Na₂LaTlI₆ in R3, No. 146, neutral iodine vacancy (site 2 of 2), periodic cell with 30 atoms
functional: DFT (PBEsol)
net spin moment of the cell: 1 μB
largest spin moment on one atom: 0.192 μB

ZrMnGe₂ in P4/nmm, No. 129
functional: DFT (r2SCAN)
formation energy: -0.53 eV per atom

Pb₄SnS₅(112̄0) slab in R3̄m, No. 166, thickness t = 6.2 Å
functional: hybrid DFT (HSE06)
electron affinity: 3.65 eV

Pb₅HgTe₆(010) slab in C2/m, No. 12, thickness t = 20.3 Å
functional: HISS
electron affinity: 4.39 eV

Rb₄PtAs₂(112̄0) slab in R3̄m, No. 166, thickness t = 8.7 Å
functional: PET-OMat-S (machine-learned potential)
surface energy: 0.23 J/m²

NbSe₂I₂ in C2/m, No. 12, two-dimensional structure, layer count 2
functional: HSE06+D3
calculated smallest direct gap: 2.018 eV

ordered HfTe₀.₅Se₃.₅ in Pm, No. 6
functional: PET-OMAD-S (machine-learned potential)
formation energy: -0.79 eV per atom

In₂S₂Se in I4₁md, No. 109, phosphorus replacing sulfur, 1-in-16 replacement
functional: DFT (PBEsol)
substitution energy: 2.16 eV